First-principles data

According to hybrid DFT (HSE06), Be6Hg2Mg3Te12Zn [Cm, No. 8] has a hole mass (harmonic mean over directions) of 0.430 m_e and an energy of mixing from Be3HgZn2Te6 and Be3HgMg2Te6 in the P3m1 structure of 2.015 meV/atom.

At the r²SCAN+D3(BJ) level, BrPoRh [C2/m, No. 12] shows a hole mass (harmonic mean over directions) of 0.766 m_e.

According to BEEF-vdW, ordered Mg0.2Zn0.8Se [I-4, No. 82] has a hole mass (harmonic mean over directions) of 0.295 m_e.

At the hybrid DFT (HSE06) level, Cl2OPdPt [C2/c, No. 15] shows a hole mass (harmonic mean over directions) of 1.677 m_e and an energy of mixing from Pd2OCl2 and Pt2OCl2 in the I41/amd structure of -1.215 meV/atom.